Computed values

Al2NP [P3m1], (11-20) surface, 3.5 Å film | DFT (PBE) | avg. NN distance rNN 1.918 Å | film thickness t from the outermost nuclear positions 2.774 Å | separation of the closest pair of atoms 1.785 Å
orthorhombic WMo [Cmmm], (100) slab, t_film = 9.4 Å | DFT (PBEsol) | avg. NN distance rNN 2.638 Å | film thickness t from the outermost nuclear positions 7.571 Å | separation of the closest pair of atoms 2.604 Å
WN, (10-10) film, about 8 Å thick, with Ga for the outermost W | DFT (PBE) | avg. NN distance rNN 1.946 Å | vertical height h between the lowest and highest atoms 6.868 Å | distance from a substituted site to the nearest host atom in the film 1.925 Å
hexagonal ZrBeSi [P63/mmc], (11-20) slab, t_film = 5.6 Å | DFT (PBEsol) | avg. NN distance rNN 2.354 Å | film thickness t from the outermost nuclear positions 3.902 Å | separation of the closest pair of atoms 2.158 Å
TiTaSi4, (110)-oriented film, roughly 8 angstroms thick, using the ordered phase's crystallographic axes, outermost silicon atoms replaced by germanium | DFT (PBEsol) | avg. NN distance rNN 2.518 Å | vertical height h between the lowest and highest atoms 7.585 Å | distance from a substituted site to the nearest host atom in the film 2.537 Å
GaAl4Sb5 [Imm2], (100) surface, 4.4 Å film | DFT (r2SCAN) | avg. NN distance rNN 2.612 Å | film thickness t from the outermost nuclear positions 2.730 Å | separation of the closest pair of atoms 2.599 Å
monoclinic NaLiY2Se4 [C2/m], (010) slab, t_film = 10.1 Å | DFT (PBEsol) | avg. NN distance rNN 2.739 Å | film thickness t from the outermost nuclear positions 8.289 Å | separation of the closest pair of atoms 2.573 Å
trigonal CdZnSe2 [P3m1], (11-20) slab, t_film = 8.3 Å | DFT (PBEsol) | avg. NN distance rNN 2.453 Å | film thickness t from the outermost nuclear positions 6.906 Å | separation of the closest pair of atoms 2.374 Å
monoclinic Pd2GeSi [P21], (100) slab, t_film = 14.8 Å | DFT (PBEsol) | avg. NN distance rNN 2.473 Å | film thickness t from the outermost nuclear positions 13.45 Å | separation of the closest pair of atoms 2.397 Å
orthorhombic MnFePdNi [Ama2], (100) slab, t_film = 4.3 Å | DFT (PBE) | avg. NN distance rNN 2.433 Å | film thickness t from the outermost nuclear positions 2.453 Å | separation of the closest pair of atoms 2.343 Å
ilmenite-type LiNbO3 [R-3], (0001) slab, t_film = 14.2 Å | DFT (PBEsol) | avg. NN distance rNN 1.921 Å | film thickness t from the outermost nuclear positions 12.42 Å | separation of the closest pair of atoms 1.880 Å
monoclinic WMoSi4 [C2/m], (100) slab, t_film = 8.1 Å | DFT (PBE) | avg. NN distance rNN 2.563 Å | film thickness t from the outermost nuclear positions 6.236 Å | separation of the closest pair of atoms 2.529 Å
rhombohedral Ga3AlPAs3 [R3m], (11-20) slab, t_film = 7.9 Å | DFT (PBEsol) | avg. NN distance rNN 2.399 Å | film thickness t from the outermost nuclear positions 6.583 Å | separation of the closest pair of atoms 2.325 Å
rock-salt YS [Fm-3m], (001) surface, 10.9 Å film | DFT (r2SCAN) | avg. NN distance rNN 2.741 Å | film thickness t from the outermost nuclear positions 8.761 Å | separation of the closest pair of atoms 2.699 Å
monoclinic Ti2GeSi3 [C2], (100) slab, t_film = 4.2 Å | DFT (PBEsol) | avg. NN distance rNN 2.460 Å | film thickness t from the outermost nuclear positions 2.440 Å | separation of the closest pair of atoms 2.405 Å
orthorhombic TiSi [Cmmm], (010) slab, t_film = 8.2 Å | DFT (PBEsol) | avg. NN distance rNN 2.624 Å | film thickness t from the outermost nuclear positions 6.151 Å | separation of the closest pair of atoms 2.623 Å
full-Heusler FeCo2Si, (110) slab, t_film = 7.8 Å | DFT (PBEsol) | avg. NN distance rNN 2.363 Å | film thickness t from the outermost nuclear positions 6.002 Å | separation of the closest pair of atoms 2.317 Å
w-BN [P63mc], (11-20) slab, t_film = 7.7 Å | DFT (PBE) | avg. NN distance rNN 1.500 Å | film thickness t from the outermost nuclear positions 6.300 Å | separation of the closest pair of atoms 1.418 Å
orthorhombic Fe2Co [Cmme], (110) slab, t_film = 4.6 Å | DFT (PBE) | avg. NN distance rNN 2.409 Å | film thickness t from the outermost nuclear positions 3.450 Å | separation of the closest pair of atoms 2.392 Å
ZrTi3N4 [C2/m], (010) surface, 6.1 Å film | DFT (PBEsol) | avg. NN distance rNN 2.007 Å | film thickness t from the outermost nuclear positions 4.570 Å | separation of the closest pair of atoms 1.924 Å
cinnabar-type CdTe [P3221], (10-10) slab, t_film = 9.3 Å | DFT (PBE) | avg. NN distance rNN 2.812 Å | film thickness t from the outermost nuclear positions 8.688 Å | separation of the closest pair of atoms 2.754 Å
orthorhombic W3MoSi8 [Cmmm], (010) slab, t_film = 11.8 Å | DFT (PBE) | avg. NN distance rNN 2.567 Å | film thickness t from the outermost nuclear positions 10.33 Å | separation of the closest pair of atoms 2.520 Å
monoclinic TiNbSiGe [Cm], (010) slab, t_film = 5.4 Å | DFT (PBE) | avg. NN distance rNN 2.498 Å | film thickness t from the outermost nuclear positions 4.106 Å | separation of the closest pair of atoms 2.416 Å
hexagonal Li3Bi [P63/mmc], (0001) slab, t_film = 12.8 Å | DFT (PBE) | avg. NN distance rNN 2.741 Å | film thickness t from the outermost nuclear positions 10.95 Å | separation of the closest pair of atoms 2.644 Å
galena (PbS) [Fm-3m], (110) surface, 10.4 Å film | DFT (PBEsol) | avg. NN distance rNN 2.831 Å | film thickness t from the outermost nuclear positions 8.123 Å | separation of the closest pair of atoms 2.801 Å
cubic NiCu [Pm-3m], (110) slab, t_film = 6.0 Å | DFT (PBE) | avg. NN distance rNN 2.429 Å | film thickness t from the outermost nuclear positions 4.053 Å | separation of the closest pair of atoms 2.405 Å
tetragonal Fe2AsCl [P4mm], atomically thin sheet, 3 layers thick | PBE+D3(BJ) | avg. NN distance rNN 2.432 Å | vertical height h between the lowest and highest atoms 15.47 Å | mean layer spacing 6.003 Å
orthorhombic Cs2Rb [Fmmm], (010) slab, t_film = 18.9 Å | DFT (PBEsol) | avg. NN distance rNN 5.032 Å | film thickness t from the outermost nuclear positions 15.48 Å | separation of the closest pair of atoms 4.977 Å
B19 TiAu, (110) slab, t_film = 7.3 Å | DFT (PBEsol) | avg. NN distance rNN 2.680 Å | film thickness t from the outermost nuclear positions 5.872 Å | separation of the closest pair of atoms 2.643 Å
Al5InTe3Se3, sheet | DFT (r2SCAN) | avg. NN distance rNN 2.536 Å | vertical height h between the lowest and highest atoms 5.233 Å | lattice constant a 3.973 Å | length of lattice vector b 20.61 Å | average distance from In to its 4 nearest neighbors 2.666 Å | average distance from Al to its 4 nearest neighbors 2.588 Å
NiRu [R-3m], (11-20) surface, 5.2 Å film | DFT (PBE) | avg. NN distance rNN 2.476 Å | film thickness t from the outermost nuclear positions 3.612 Å | separation of the closest pair of atoms 2.475 Å
tetragonal AgCoAl [I4mm], (110) slab, t_film = 10.2 Å | DFT (PBEsol) | avg. NN distance rNN 2.450 Å | film thickness t from the outermost nuclear positions 8.329 Å | separation of the closest pair of atoms 2.281 Å